Within PBEsol, the band of the bend of OH bonded to Si (mixed with the Si-O stretch of OH bonded to Si; motion of the slab's own bonds; one mode per cell) at the reacting site after the step O-H* + SiCl4 → O-SiCl3* + HCl on amorphous SiO2 with 4.1 OH per nm² (1.5 nm² cell) (remark: not checked against measurements; one small patch, and a learned potential made the glass; the product may have lower forms; less sure, as it couples to atoms that were held) is found to have a surface-normal component of the infrared intensity per cell of 0.0 km/mol. Within PBEsol on rescaled r2SCAN geometries, vacancy-trapped hydrogen in cubic aluminium [Fm3̄m] (remark: not checked against measurements) is found to have a log10 of the vacancy concentration per host atom required to trap 50% of the H at 100 °C of -5.8, a log10 of the vacancy concentration per host atom required to trap 50% of the H at 400 °C of -3.4 and a log10 of the vacancy concentration per host atom required to trap 50% of the H at 800 °C of -2.2. Within transition-state theory on r2SCAN+rVV10, (cyclopentadienyl)tris(dimethylamido)hafnium adsorbed on a full inhibitor layer of CF3COOH (bound by CF3COOH → C2O2F3* + ½ H2; 6.1 per nm²), less one molecule per cell, on pristine Cu(111) (supercell area of 1.48 nm²) (remark: not checked against measurements; the adsorbed precursor is ionized, so this holds only at about one per cell; with estimated vibrations) is found to have an Ea(molecular desorption, 250 °C) in the Arrhenius rate law of 0.82 eV, a log10(ν_des / s⁻¹) for desorption of the intact molecule at 250 °C of 19.1, a log10 of the molecular desorption rate constant in s⁻¹ at 150 °C of 9.3, a log10 of the molecular desorption rate constant in s⁻¹ at 250 °C of 11.2 and a log10 of the molecular desorption rate constant in s⁻¹ at 350 °C of 12.4. Within r2SCAN+rVV10, (cyclopentadienyl)tris(dimethylamido)hafnium adsorbed on a full inhibitor layer of butylphosphonic acid (bound by BuPO3H2 → PC4H10O3* + ½ H2; 5.4 per nm²), less one molecule per cell, on pristine W(110) (supercell area of 1.48 nm²) (remark: not checked against measurements; the reference layer relaxed to a lower form) is found to have a molecular adsorption energy, E(surface + molecule) − E(surface) − E(molecule) of -0.63 eV. Within HSE06, the Σ29 (423)[11-2] symmetric tilt grain boundary in diamond-cubic Si (remark: not checked against measurements) is found to have a work of separation (W_sep) of 2.53 J m-2. Within r2SCAN, Ge_Ga-Hᵢ in wurtzite gallium mononitride (charge 0, atom: Ge with 1 H at 1.66 Å and 4 N at 1.92 to 2.02 Å, part of the defect) is found to have a ground-state Bader charge of Ge of 1.99 e. the gas-phase dissociation Hf(CH2tBu)Cl3 → HfCl3 + CH2tBu was studied in r2SCAN-D4//ωB97X-D3(BJ) (remark: not checked against measurements), where its bond dissociation energy D_0 equals 3.06 eV. Within RPBE//rev-vdW-DF2, cyclo[CCHCHCHCHCH]* + O* → cyclo[CCCHCHCHCH]* + OH* on Rh(111) is found to have an Ea relative to separately adsorbed reactants of 1.56 eV. SiF₂I* → SiFI* + F* on the Si-terminated C54-TiSi₂(111) surface was studied in harmonic transition-state theory on rev-vdW-DF2 (remark: this method missed its lab check on barriers), where its log10 of the rate constant of the forward reaction in s⁻¹ at 200 °C equals 7.3, its log10 of the rate constant of the forward reaction in s⁻¹ at 300 °C equals 8.2, its log10 of the rate constant of the forward reaction in s⁻¹ at 400 °C equals 8.9 and its log₁₀(k_−1/s⁻¹), reverse step, per site with θ = 1 for each reacting adsorbate, T = 300 °C equals 11.2. Diffusion of interstitial Si in cubic elemental tantalum [Im3̄m] was studied in PBEsol on r2SCAN geometries (remark: the same calculation in r2SCAN missed its lab check), where its maximum saddle-point energy along the path, referenced to the guest atom on a substitutional site equals 3.49 eV. The reaction Ga (second layer) + Si (top layer) → Ga (top layer) + Si (second layer) (direct exchange between the top two layers; the two bonded atoms swap places directly, with no adatom or vacancy to help) on clean Si(001)-2x1 with its in-plane lattice constant changed by −3.0% (surface supercell of 2.22 nm²) was studied in HSE06-D3(BJ)//r2SCAN+rVV10 (remark: not checked against measurements; its electronic state is in doubt), where its reaction energy, E(products) − E(reactants) equals -0.53 eV and its ΔEr (product at best site found) equals -0.72 eV. C_O-C_O in monoclinic hafnium dioxide [P2₁/c] (charge +1, spin 1/2, on the O site with 3 Hf at a mean 2.08 Å and the O site with 3 Hf at a mean 2.08 Å, about C1 symmetry, nucleus: O with 4 Hf at 2.13 to 2.30 Å, 2.73 Å from the atom with the most spin) was studied in DD-PBE0 on HSE06 geometries, where its ¹⁷O A_iso equals -6.64 MHz, its anisotropic ¹⁷O hyperfine coupling constant b (A∥ = a + 2b) equals -2.12 MHz, its eQV_zz/h at the ¹⁷O nucleus equals -0.82 MHz and its ∫(ρ↑ − ρ↓) dV over the atom's Voronoi cell equals 0.016 electrons. HfCl4 adsorbed on a full inhibitor layer of (dimethylamino)trimethylsilane (bound by SiMe3(NMe2) + H* → SiC3H9* + C2H7N; 2.7 per nm²) on amorphous Al₂O₃ with 7.2×10¹⁴ OH/cm² (supercell area of 1.11 nm²) was studied in transition-state theory on rev-vdW-DF2//r2SCAN+rVV10 (remark: not checked against measurements; one patch of a glass that a learned potential made; the slab has a lower form; with estimated vibrations), where its log10 of the molecular desorption rate constant in s⁻¹ at 150 °C equals 12.6. the gas-phase DEA channel As(OH) + e⁻ → As⁻ + OH was studied in ωB97M-V//ωB97X-D3(BJ) (remark: not checked against measurements), where its reaction threshold energy from thermochemistry at 0 K equals 2.44 eV. Within r2SCAN ΔSCF on HSE06 geometries, the mean line of the regular Si atoms inside the amorphous SiO2 in a stack of SiO₂/4H-SiC stack with (0001) and (000-1) interfaces (model 4) (remark: one small model of the interface; includes this model's interface dipole) is found to have a binding-energy separation between the Si 2p core level and the 4H-SiC VBM (calibrated with one measured line) of 102.45 eV. layered hexagonal phase of ZnO with a magnesium cation fraction of 50%, constrained to stay flat (Zn₂₄Mg₂₄O₄₈ SQS supercell, one configuration, coherent with wurtzite (0001) at -1% biaxial strain) was studied in r2SCAN (remark: not checked against measurements), where its relative energy (wurtzite film = 0) equals 237.9 meV per formula unit. C1 (fluorite) CoSi₂(111) with Si termination and H coverage of 8.2 × 10¹⁴ atoms cm⁻² (randomly deposited, annealed) (sample mean, N = 2, first interlayer spacing as cut 0.77 Å to the next (Co) layer, 147 Å² per surface cell) was studied in r2SCAN + Boltzmann transport (remark: this method missed its lab check on pure metals), where its 1 - p (0 for a specular surface) equals 0.567 and its surface-scattering contribution to the resistivity–thickness product per surface, thick-film limit equals 10.70 μΩ cm nm. An O atom (neighbours Ga at 1.83 Å (which has 4 O), In at 2.10 Å (3 O), In at 2.32 Å (5 O); 3.21 Å from the defect) at an O vacancy (charge +1; the missing O was bonded to 2 In and 1 Ga; nearest metals In at 1.5 Å, Ga at 2.6 Å, In at 2.7 Å, Zn at 3.2 Å and In at 4.7 Å) in amorphous InGaZnO_x (In/Ga/Zn molar ratio 4/1/1) was studied in LAK on r2SCAN geometries (remark: not checked against measurements; a learned potential made the glass; this form is never the stable one in HSE06), where its oxygen-17 isotropic hyperfine coupling (HFC) equals -43.3 MHz, its smallest-magnitude ¹⁷O A-tensor principal component equals -32.4 MHz, its intermediate-magnitude principal value of the ¹⁷O hyperfine tensor equals -32.7 MHz and its largest-magnitude principal component of the oxygen-17 hyperfine interaction equals -64.9 MHz. Within vdW-DF2, MeNH2 adsorbed on bare TiN(100) (coverage 0.86 per nm², intact) (remark: the same calculation in r2SCAN+rVV10 missed its lab check; the program warned about an electronic state) is found to have an adsorption energy E_ads (negative = exothermic) of -0.93 eV. The reaction Si-CH3 + H2S → Si-SH + CH4 of one molecule with one Si-CH3 bond in carbon-doped oxide (SiCOH) with two CH3 for every three Si (amorphous Si₂₇C₁₈O₄₅H₅₄ model) (unreacted host alone, ahead of attack on Si (linked to 3 O, 1 C) with C leaving (linked to 3 H, 1 Si, at 109°/110°/113° to the bond), for one representative linkage of 1.83 Å) was studied in r2SCAN+rVV10 (remark: the glass is a bond-switching model), where its Bader charge on the attacked Si atom equals 3.15 e and its Bader effective charge of the departing C atom equals -0.70 e. the gas-phase dissociation Hf(NEtMe)4⁺ → Hf(NEtMe)3⁺ (rearranged) + NEtMe was studied in ωB97M-V//ωB97X-D3(BJ) (remark: not checked against measurements), where its energy of dissociation at 0 K equals 2.12 eV. Within PBE0-D3(BJ)//ωB97X-D3(BJ), the gas-phase abstraction ScCl3 + CH3 → ScCl2 + CH3Cl (remark: the same calculation in ωB97M-V missed its lab check on transition metals' reaction enthalpies) is found to have a ΔHr(T = 298 K) of 147.3 kJ mol⁻¹. Within r2SCAN on HSE06 geometries, a N_O center in anatase titanium(IV) oxide (charge 0, spin 1/2, about C2v symmetry, nucleus: O with 3 Ti at 1.91 to 1.97 Å, 3.83 Å from the atom with the most spin, mean of 2 alike) (remark: this charge is never the stable one) is found to have an eQV_zz/h at the ¹⁷O nucleus of -0.76 MHz and a ∫(ρ↑ − ρ↓) dV over the atom's Voronoi cell of -0.001 electrons. Within HSE06 on r2SCAN geometries, the (0001) double Shockley stacking fault (5,1) in hexagonal carborundum [P6₃mc] (6H polytype, Zhdanov symbol read towards the Si-terminated face, fault-fault separation of 45 Å) (remark: a shift away from the gap comes only from the repetition) is found to have a calculated narrowing of the energy gap Eg of 0.354 eV, a valence band maximum relative to that of the perfect crystal of -0.006 eV and a CBM shift relative to the perfect crystal of -0.360 eV. atomic P adsorbate on the NbSi₂(101̄2) surface with Si termination was studied in rev-vdW-DF2, where its net Bader charge of the adsorbate equals -1.01 e, its adsorbate-induced work function change, one adsorbate per 1.53 nm² equals 0.00 eV and its maximum harmonic vibrational wavenumber of the adsorbate equals 320 1/cm. Within DD-RSH-CAM, an Ag_Ga center in corundum-type gallia (remark: less sure for a partly filled d or f shell; the host's gap may be too wide) is found to have a trap level Et − Ev (−/2−) of 3.84 eV and a trap depth Ec − Et (−/2−) of 2.06 eV. Within ωB97M-V//ωB97X-D3(BJ), the reaction Sn(CF₃)(g) + e⁻ → Sn⁺(g) + CF₃(g) + 2e⁻ (remark: not checked against measurements) is found to have a reaction threshold energy from thermochemistry at 0 K of 9.40 eV. A Fe_Ta center in anosovite-type tritantalum pentanitride (at the 4c position, 6 × N at ⟨d⟩ = 2.08 Å) was studied in r2SCAN with HSE06 band edges (remark: this method missed its lab check on levels), where its zero-phonon line for electron capture in charge state -1 equals 1.33 eV, its reorganization energy for electron capture by the q = -1 defect equals 0.59 eV, its avg. phonon energy (e⁻ capture at q = -1) equals 76 meV, its lower-bound Huang-Rhys factor for capture of an electron by the defect with charge -1 equals 7.7, its classical NMP barrier (e⁻ capture, initial charge state -1) equals 0.24 eV and its emission FWHM at room temperature for electron capture in charge state -1 equals 0.53 eV. The reaction Mo(CO)6 → Mo(CO)5* + CO at a full inhibitor layer of acetylacetone (enol) (bound by Hacac + NH2* → C5H7O2* + NH3; 3.4 per nm²) on amorphous Si3N4 with 4.3 NH2 and 4.3 NH per nm² (1.16 nm² cell, gas at 10 Pa) was studied in transition-state theory on optB88-vdW//r2SCAN+rVV10 (remark: not checked against measurements; from a constrained structure, not a true saddle; its edge-sharing tetrahedra may be unusually reactive; one patch of a glass that a learned potential made; the final products' energy is unknown; the slab has a lower form; with estimated vibrations), where its log10(net TOF / s⁻¹) at 150 °C, without competing reactions equals -66.9, its log10(net TOF / s⁻¹) at 250 °C, without competing reactions equals -54.1 and its log10(net TOF / s⁻¹) at 350 °C, without competing reactions equals -45.5. Cu at the coincidence interface of Al(111) with Ti-terminated TiN(111) (one solute atom per 0.90 nm², matched at 13:12 surface cells, rotated by 16.1°, TiN strained by -1.7% and -1.7%) was studied in r2SCAN (remark: this method missed its lab check; an idealized interface, with no sites tried inside the TiN; the fracture surfaces are metastable; a lower, rearranged form isn't counted; the conductor would break within itself first), where its Rice-Wang change in work of separation per solute atom, solute on the TiN fracture surface (negative if embrittling) equals 0.56 eV and its change in work of separation per unit area, solute on the TiN fracture surface equals 0.10 J m-2. The reaction HfCl4 → HfCl3* + Cl* at a full inhibitor layer of aniline (bound by aniline → C6H6N* + ½ H2; 4.3 per nm²), less one molecule per cell, on bare NiAl(110) (0.92 nm² cell, gas at 10 Pa) was studied in transition-state theory on rev-vdW-DF2//r2SCAN+rVV10 (remark: not checked against measurements; from a constrained structure, not a true saddle; the top may be a constrained point on the way into the layer; with estimated vibrations), where its log k (base 10, k in s⁻¹) for the surface reaction from the adsorbed state at 250 °C equals 6.6. An In atom (bonded to 5 O; to 6 O without the defect; 3.52 Å from the defect) at an O vacancy (charge 0; the missing O was bonded to 1 Ga and 2 Zn; nearest metals Ga at 1.4 Å, Zn at 1.6 Å, Zn at 2.4 Å, Zn at 3.2 Å and In at 3.5 Å) in a-InGaZnO₄ (low density, 5.24 g/cc) was studied in HSE06 on r2SCAN geometries (remark: such values missed their lab check, which had only other elements; a learned potential made the glass), where its C_Q (e²qQ/h) of ¹¹⁵In equals -217 MHz.